DFT results

At the PBE level, a neutral missing zirconium atom (v_Zr) in OZr₃ [R3̄c] (32-atom cell) shows a D(E) averaged from about 0.4 eV below to about 0.4 eV above E_F of 0.721 states/eV per atom.
At the PET-OMat-S (machine-learned potential) level, the (110) facet of BaMg₂Tl [Fm3̄m] (5.4 Å film) shows a surface energy γ of 0.3 J m⁻².